First-principles data

- W(110)-(2×1) with 0.5 ML of O in threefold hollow sites, reacted Mo(CO)6 (split into C5MoO5 (on O) and CO (on W)), surface coverage 0.88 nm⁻²: r2SCAN on r2SCAN+rVV10 geometries (remark: other products may be lower) work function with the adsorbate present 5.32 eV
- regular Si–O bond near the interface of a HfO2/SiO2/Si0.75Ge0.25(001) stack (Si0.75Ge0.25 strained to Si), 1.7 Å into the amorphous SiO2 from interface 1, the upper (001) face of Si0.75Ge0.25 against SiO2, total charge 0, reaction: among the atoms of Si-O + H2, a step that breaks Hf-H and H-H and forms O-H and Si-H: r2SCAN + transition-state theory with a kT/h prefactor (remark: one path at one site in one model; a more direct path may be much lower; not checked against measurements) log10 of the zero-point-energy-corrected forward reaction frequency in Hz (s⁻¹) at 125 °C -25.1, log10 of the zero-point-energy-corrected forward reaction frequency in Hz (s⁻¹) at 400 °C -9.4, log10 of the backward rate constant in s⁻¹, including ZPE correction, at 125 °C 2.6, log10 of the backward rate constant in s⁻¹, including ZPE correction, at 400 °C 7.0
- wurtzite ZnS with Mg on 33.3% of the cation sites, stress-free, one quasi-random Zn32Mg16S48 cell, uniform polarization reversal through the layered hexagonal structure: DFT (PBEsol) (remark: the same calculation in r2SCAN+rVV10 missed its lab check; real films switch at far lower fields) forward intrinsic coercive field (maximum-slope estimate from the switching path) 30.0 MV/cm, intrinsic Ec from the steepest slope of the path (backward) 30.1 MV/cm
- CNH* → NH* + C* on Al/Co-terminated CoAl(110): harmonic transition-state theory on rev-vdW-DF2 (remark: this method missed its lab check on barriers) 300 °C reverse rate constant per site at unit coverages, log10(k/s⁻¹) -0.1
- α-Al2O3 (space group R-3c), Hf on Al's site next to a vacancy of Al, charge -1, spin 1/2, about C1 symmetry, nucleus: Al with 6 O at 1.84 to 1.99 Å, 1.99 Å from the atom with the most spin: HSE06 hybrid DFT aluminum-27 nuclear quadrupole coupling eQV_zz/h 4.92 MHz, asymmetry parameter η 0.59, spin-up minus spin-down electron count in the atom's Voronoi cell -0.006 electrons, local s-channel spin population (PAW-sphere projection) -0.001 electrons, p-projected spin magnetization within the atom's PAW sphere -0.003 electrons, d contribution to the site's PAW-sphere spin magnetisation -0.002 electrons
- amorphous In-Zn oxide (In:Zn = 1:5), O atom (bonded to 4 Zn; 2.82 Å from the defect) at an O vacancy holding two H (charge +2; as one H on metal and a hydroxyl; the missing O was bonded to 4 Zn; nearest metals Zn at 1.7 Å, Zn at 2.0 Å, Zn at 2.2 Å, Zn at 2.6 Å and In at 3.1 Å): r2SCAN meta-GGA (remark: such values missed their lab check; a learned potential made the glass; includes a lasting rearrangement of the glass) ¹⁷O quadrupolar coupling constant C_Q -2.56 MHz, electric field gradient asymmetry parameter 0.51
- SiH3Cl* dissociation to SiH3* + Cl* on the (10-12) face of Si-terminated NbSi2 carrying 7.8 CH3 per nm², surface cell area 1.53 nm²: harmonic transition-state theory on RPBE//rev-vdW-DF2 (remark: the surface itself rearranges; the layer rearranges into a higher form than its reference, and a lower one may exist; the barrier may be too high, as the path starts above the reactants' lowest state; may include a further rebuilding of the surface; the barrier may be too low, as DFT didn't follow the whole path) 300 °C reverse rate constant per site at unit coverages, log10(k/s⁻¹) 2.2
- rutile titanium(IV) oxide (space group P4_2/mnm, tetragonal), Ru incorporated on the Ti sublattice, charge -1, spin 1/2, about D2h symmetry, nucleus: Ru with 6 O at 2.00 to 2.05 Å, part of the defect and with the most spin: r2SCAN on HSE06 geometries spin-up minus spin-down electron count in the atom's Voronoi cell 0.804 electrons
- tetragonal strontium titanium trioxide, Cu incorporated on the Ti sublattice, overall spin moment 2 μB when the defect charge is -1, 1 μB when it is -2: HISS (remark: depends on the cell's size; may include a distortion of the host itself; such values missed their lab check) Eem for electron capture at q = -1 (vertical, if radiative) 1.56 eV, E_abs for electron photoemission to the conduction band from q = -2 (vertical) 3.71 eV, vertical emission energy for radiative hole capture at charge state -2 0.35 eV, vertical valence-band-to-defect transition energy, initial charge -1 2.50 eV
- Mo diffusion along the (11-24)[1-100] symmetric tilt grain boundary in hcp Ru: r2SCAN meta-GGA (remark: this method missed its lab check) substitutional Mo energy relative to the most stable Mo site there 0.00 eV, substitutional molybdenum–ruthenium vacancy pair energy relative to the most stable molybdenum state there 1.07 eV, excess energy of interstitial or interstitialcy Mo over the most favorable Mo state there 1.32 eV
- gaseous Hf(NMe2)3(OAc), name: (acetato)tris(dimethylamido)hafnium: ωB97M-V//ωB97X-D3(BJ) (remark: the ion is at best metastable) C 2p weight in the excess-electron MO of the relaxed anion 46 %, O 2p weight in the excess-electron MO of the relaxed anion 25 %, C 2s weight in the excess-electron MO of the relaxed anion 7 %, H 1s weight in the excess-electron MO of the relaxed anion 7 %, Hf 5d weight in the excess-electron MO of the relaxed anion 5 %, weight of the relaxed anion's excess-electron orbital outside the span of the occupied free-atom shells 7 %
- one Au adatom on the Ta(110) surface biaxially compressed by 1.5%: r2SCAN+rVV10 (remark: not checked against measurements) lowest hopping diffusion barrier 0.411 eV
- breakdown of SiHN(CH3)2 already adsorbed on Co/Si-terminated CoSi2(110) into N(CH3)2* and SiH*: rev-vdW-DF2 N-Si bond length in the transition state (breaking bond) 2.81 Å, magnitude of the imaginary frequency at the transition state in the rigid-slab approximation 26 1/cm, net QTAIM charge on the adsorbate in the transition state -0.52 e, ΔZPE‡ (forward) -0.05 eV
- 4H-carborundum (space group P6_3mc, hexagonal), Mg incorporated on the Si sublattice adjacent to O incorporated on the C sublattice, 4H polytype, charge -1, spin 1/2, on the hexagonal site of C and the quasi-cubic site of Si, about Cs symmetry, nucleus: Si with 4 C at 1.88 to 1.90 Å, 2.72 Å from the atom with the most spin, mean of 2 alike: r2SCAN on HSE06 geometries (remark: the isotropic part lacks core polarization) isotropic hyperfine constant a(²⁹Si) -30.4 MHz, anisotropic HF interaction constant b for ²⁹Si (defined by A∥ = a + 2b) -1.33 MHz
- baddeleyite (zirconium(IV) oxide), N incorporated on the O sublattice adjacent to Si incorporated on the Zr sublattice, charge +2, spin 1/2, on the O site with 3 Zr at a mean 2.09 Å, about C1 symmetry, nucleus: O with 1 N at 1.36 Å and 2 Zr at 2.08 to 2.20 Å, 1.36 Å from the atom with the most spin: DD-PBE0 on HSE06 geometries a_iso(¹⁷O) -17.0 MHz, uniaxial hyperfine constant b of the oxygen-17 nucleus (A∥ = a + 2b) -31.9 MHz, ¹⁷O quadrupole coupling constant -10.6 MHz, spin-up minus spin-down electron count in the atom's Voronoi cell 0.178 electrons
- reaction Ti(N(CH3)2)2Cl2* → Ti(N(CH3)2)2Cl* + Cl* on Al-terminated γ-TiAl(110) precovered with 5.8 C2H5 per nm², surface cell area 1.37 nm²: r2SCAN+rVV10//rev-vdW-DF2 (remark: the same calculation in rev-vdW-DF2 missed its lab check on clean surfaces' barriers; the barrier may be too high, as the path starts above the reactants' lowest state; the surface itself rearranges; the energy of spin polarization is rev-vdW-DF2's; the program warned about an electronic state; the layer rearranges into a higher form than its reference, and a lower one may exist; may include a further rebuilding of the surface; the slab's lower magnetic state isn't used; it binds differently on the clean surface) transition-state energy relative to that on the clean surface, both referenced to the gas phase 2.33 eV
- hydroxylated β-Ga2O3(010), with 5.8 terminal OH and 5.8 bridging OH per nm², surface O atom (bonded to H and Ga, and to Ti of the adsorbate; 0.3 Å below the adsorbate-free surface's top heavy atom) beside the adsorbed product of the step O-H* + Ti(NMe2)4 → O-Ti(NMe2)3* + HNMe2, coverage 0.73 per nm²: r2SCAN+rVV10 (remark: the product may have lower forms) bond length d(O-H) 0.96 Å, bond length d(O-Ga) 1.90 Å, surface–adsorbate O–Ti bond length 2.10 Å
- one bismuth atom adsorbed on a 1T-phase ZrS2 monolayer: transition-state theory on PBEsol (remark: the same calculation in r2SCAN+rVV10 missed its lab check on barriers; the prefactor is assumed, and may be tenfold off) hopping rate per path in the easiest direction at 25 °C 650000 s⁻¹, hopping rate per path in the easiest direction at 100 °C 2.1e+07 s⁻¹, hopping rate per path in the easiest direction at 250 °C 1.1e+09 s⁻¹, hopping rate per path in the easiest direction at 400 °C 1.1e+10 s⁻¹
- polar orthorhombic (Pca21) ZrO2 with Mg on 6.25% of the cation sites and Nb on 12.5% of the cation sites, 0 GPa, Zr26Nb4Mg2O64 quasirandom supercell, single configuration: HSE06 hybrid DFT (remark: not checked against measurements) calculated bandgap (counting any defect levels) 4.59 eV
- reactant adduct in the vapor-phase ligand-exchange step RhCl(PF3)2 + Al(C2H5)3 → Rh(C2H5)(PF3)2 + Al(C2H5)2Cl, singlet spin state: ωB97X-D3(BJ) separation of the aluminum and chlorine atoms between which the reaction forms a bond 3.59 Å, MBO of the Al–Cl bond that forms in the reaction 0.00
- Nb_Ir in IrAl(110) (Al/Ir-terminated, site depth 0.3 Å): rev-vdW-DF2 height of Nb relative to the top atomic plane of the clean surface -0.06 Å, distance of Nb from the ideal lattice position 0.20 Å, nearest Nb–Ir separation 2.68 Å, nearest Nb–Al separation 2.77 Å, AIM atomic charge q_Nb 0.75 e, maximum host-atom displacement 0.34 Å
- baddeleyite-type hafnium(IV) oxide, F incorporated on the O sublattice adjacent to Sc incorporated on the Hf sublattice, charge -1, spin 1/2, on the O site with 3 Hf at a mean 2.08 Å, about C1 symmetry, nucleus: Hf with 7 O at 2.04 to 2.24 Å, 3.54 Å from the atom with the most spin: DD-PBE0 on HSE06 geometries (remark: hardly checked against measurements for such a metal; the orbital term is left out, and may be large; the isotropic part lacks core polarization) isotropic hyperfine coupling constant of ¹⁷⁷Hf 11.8 MHz, dipolar ¹⁷⁷Hf hyperfine coupling constant T (A∥ = a_iso + 2T) -0.34 MHz
- Hf0.5Zr0.5O2/SiO2 on Si(001), Zr atom (bonded to 6 O at 2.01 to 2.34 Å; 2.2 Å from the defect's centre; 3.1 Å into the amorphous Hf0.5Zr0.5O2 from the SiO2/Hf0.5Zr0.5O2 interface nearest the channel's lower face) at an O vacancy (charge 0; 0.9 Å into the amorphous Hf0.5Zr0.5O2 from the SiO2/Hf0.5Zr0.5O2 interface nearest the channel's lower face) in a stack: PBEsol ΔSCF on HSE06 geometries (remark: atoms' shifts narrowly missed their lab check; one small model of the interface; without the defect, a final state kept from drawing electrons into an empty level; a final state kept from drawing electrons into an empty level) XPS binding-energy shift of Zr 3d from the same atom's defect-free value -0.33 eV, Zr 3d initial-state shift referenced to the same atom without the defect -0.04 eV, Zr 3d chemical shift due to final-state effects, relative to the same atom in the defect-free system -0.29 eV
- [NbO(C3H2O4)(OH)(H2O)2](aq) + C3H4O4(aq) = [NbO(C3H2O4)(C3H3O4)(H2O)2](aq) + H2O, ligand, in any protonation state: malonate: ωB97M-V/C-PCM//B3LYP-D4 with no outer waters (remark: not checked against measurements, and ωB97M-V/SMD's mean absolute error on binding constants is 9.3 log units) log K at 25 °C 1.9